Simulation summary

Q: What does GGA-PBEsol give for CdZn (space group Fd3̄m, No. 227)?
A: The theoretical density is 8.177 g/cc, the average nearest-neighbor distance ⟨dNN⟩ is 2.862 Å, the a-axis lattice constant is 6.610 Å and the average distance from the Cd site to its 8 nearest neighbors is 2.862 Å.

Q: What does r2SCAN meta-GGA give for ScLuO₃ (space group R3̄, No. 148)?
A: The theoretical density is 6.946 g/cc and the average nearest-neighbor distance ⟨dNN⟩ is 2.109 Å.

Task: estimate the GGA-PBEsol result for Rb2OsCl3Br3 (space group Fmm2).
Answer: theoretical density 4.546 g/cc, average nearest-neighbor distance ⟨dNN⟩ 2.652 Å, a-axis lattice constant 10.09 Å, unit cell dimension b 10.09 Å, unit-cell parameter c 10.15 Å and average distance from the Rb site to its 12 nearest neighbors 3.577 Å

Measurements on CuGaO2 (R-3m) find a density of 6.034 g/cm³ (X-ray) and a = 2.977, c = 17.171 Å (delafossite).
Q: What does r2SCAN meta-GGA give for α-CuGaO₂?
A: The theoretical density is 6.251 g/cc, the average nearest-neighbor distance ⟨dNN⟩ is 1.890 Å, the a-axis lattice constant is 2.974 Å, the unit-cell parameter c is 17.19 Å and the average distance from the Ga site to its 6 nearest neighbors is 1.992 Å.

Task: estimate the GGA-PBEsol result for Ti₃PtAl₄ (space group Pm, No. 6).
Answer: theoretical density 6.059 g/cc, average nearest-neighbor distance ⟨dNN⟩ 2.661 Å, a-axis lattice constant 5.143 Å, unit cell dimension b 4.403 Å, unit-cell parameter c 5.436 Å and lattice angle β of the conventional cell 96.12 degrees

Q: What does GGA-PBEsol give for BaCaMgTeO₆ (space group F4̄3m, No. 216)?
A: The theoretical density is 5.601 g/cc, the average nearest-neighbor distance ⟨dNN⟩ is 2.117 Å, the a-axis lattice constant is 7.960 Å and the average distance from the Ca site to its 12 nearest neighbors is 2.815 Å.

Task: estimate the GGA-PBEsol result for ScNO4 (space group I41/amd).
Answer: theoretical density 3.587 g/cc, average nearest-neighbor distance ⟨dNN⟩ 1.501 Å, a-axis lattice constant 6.525 Å, unit-cell parameter c 5.347 Å and average distance from the N site to its 4 nearest neighbors 1.378 Å

Measurements on MgSiO3 (phase not stated) find a density of 3.19 g/cm³ (monoclinic).
Task: estimate the r2SCAN meta-GGA result for MgSiO₃ (space group Cm, No. 8).
Answer: theoretical density 3.288 g/cc, average nearest-neighbor distance ⟨dNN⟩ 1.734 Å, a-axis lattice constant 12.78 Å, unit cell dimension b 2.789 Å, unit-cell parameter c 5.834 Å and lattice angle β of the conventional cell 102.7 degrees